uncovered (111) face of CoSi$_{2}$ with a terminal silicon–cobalt–silicon trilayer, surface Si atom (bonded to 3 Co and 3 Si, and to N of the adsorbate; 0.1 Å below the adsorbate-free surface's top heavy atom) beside intact adsorbed aniline, coverage 0.91 × 10¹⁴ cm⁻²; r2SCAN+rVV10; minimum Si–Co bond length: 2.27 Å; largest bonded Si–Co distance: 2.28 Å; Si–Si bond length: 2.56 Å; Si–N(ads) bond length: 1.99 Å